r²SCAN run on Zn3Ga2Se6 in C2, no. 5, (10-2) surface finished: ionization energy = 5.9 eV
r²SCAN run on NaTbSi2O6 in P-1, (010) surface (remark: 4f levels left out) finished: ionization energy = 6.4 eV
r2SCAN+rVV10 run on CdGa4Sb4Se in R3m, no. 160, (11-20) surface finished: ionization energy = 4.9 eV
r²SCAN run on RhTaO4 in I41md, no. 109, (100) surface finished: ionization energy = 6.4 eV